When a Zn atom (bonded to 4 O; 3.91 Å from the defect) at interstitial H (charge -1; as H on metal; nearest metals Ga at 1.5 Å, Ga at 3.6 Å, Ga at 3.6 Å and Zn at 3.9 Å) in low-density a-InGaZnO$_4$ model with ρ = 4.75 g·cm⁻³ is calculated with HSE06 on r²SCAN geometries (remark: such values missed their lab check; a learned potential made the glass; usually not the lowest form at this charge), the C_Q(⁶⁷Zn) is -22.7 MHz.
We ran r²SCAN with semicore states on a Zn atom (bonded to 4 O at 1.93 to 2.01 Å) in non-crystalline In–Ga–Zn oxide with [In]:[Ga]:[Zn] = 1:1:2 (pristine structure from quench run 6) (remark: such values missed their lab check; a learned potential made the glass) and found that its C_Q(⁶⁷Zn) is 24.7 MHz.
When a Zn atom (bonded to 4 O; 3.44 Å from the defect) at an O vacancy holding one H (charge -1; as H on metal; the missing O was bonded to 1 In, 1 Ga and 2 Zn; nearest metals Zn at 1.6 Å, In at 1.6 Å, Zn at 2.1 Å, Zn at 2.4 Å and Ga at 2.9 Å) in non-crystalline In–Ga–Zn oxide with [In]:[Ga]:[Zn] = 1:1:4 is calculated with r2SCAN (remark: such values missed their lab check; a learned potential made the glass; it may ionize in a larger cell; metals trap two of the electrons, and in HSE06 such forms are almost never as stable as charge +1; the sign means little, as η is near 1), the C_Q(⁶⁷Zn) is -23.3 MHz and the electric field gradient asymmetry parameter is 0.90.
When a Zn atom (bonded to 4 O at 1.96 to 2.27 Å) in amorphous In-Zn oxide (In:Zn = 1:1) (defect-free, quenched sample 3) is calculated with r2SCAN (remark: such values missed their lab check; a learned potential made the glass; the sign means little, as η is near 1), the C_Q(⁶⁷Zn) is 20.8 MHz and the electric field gradient asymmetry parameter is 0.99.
When a Zn atom (bonded to 3 O; to 4 O without the defect; 2.29 Å from the defect) at an O vacancy holding one H (charge +1; as H on metal; the missing O was bonded to 1 In, 1 Ga and 1 Zn; nearest metals Ga at 2.0 Å, Zn at 2.3 Å, In at 2.7 Å, Zn at 3.3 Å and Zn at 3.5 Å) in non-crystalline In–Ga–Zn oxide with [In]:[Ga]:[Zn] = 1:3:6 is calculated with r2SCAN (remark: such values missed their lab check; a learned potential made the glass; includes a lasting rearrangement of the glass), the C_Q(⁶⁷Zn) is 46.1 MHz and the electric field gradient asymmetry parameter is 0.64.
We ran LAK on r²SCAN geometries on a Zn atom (bonded to 4 O; to 5 O without the defect; 2.65 Å from the defect) at an O vacancy holding one H (charge -1; as H on metal; the missing O was bonded to 1 In and 3 Zn; nearest metals Zn at 1.5 Å, Zn at 1.7 Å, Zn at 1.8 Å, Zn at 2.6 Å and Zn at 2.9 Å) in a-InZnO (In:Zn = 1:3) (remark: such values missed their lab check; a learned potential made the glass; metals trap two of the electrons, and in HSE06 such forms are almost never as stable as charge +1) and found that its C_Q(⁶⁷Zn) is 19.9 MHz.
We ran r²SCAN with semicore states on a Zn atom (bonded to 5 O at 1.94 to 2.21 Å) in non-crystalline In–Ga–Zn oxide with [In]:[Ga]:[Zn] = 3:1:1 (pristine structure from quench run 2) (remark: such values missed their lab check; a learned potential made the glass) and found that its C_Q(⁶⁷Zn) is -15.7 MHz.
We ran LAK on r²SCAN geometries on a Zn atom (bonded to 4 O at 1.85 to 2.13 Å) in non-crystalline In–Ga–Zn oxide with [In]:[Ga]:[Zn] = 2:2:1 (pristine structure from quench run 6) (remark: such values missed their lab check; a learned potential made the glass) and found that its C_Q(⁶⁷Zn) is -31.5 MHz.
When a Zn atom (bonded to 5 O at 2.03 to 2.26 Å) in a-GaZnO (Ga:Zn = 2:1) (pristine structure from quench run 2) is calculated with HSE06 on r²SCAN geometries (remark: such values missed their lab check; a learned potential made the glass), the C_Q(⁶⁷Zn) is 14.2 MHz.